DFT results

SnSi3As4S4 [P1, no. 1]; PBE0-1/3 (remark: doubtful: it includes the strain energy of another functional's geometry); ΔH_mix relative to SiAsS (P-1) and SnAsS (P-1): 10.91 meV atom⁻¹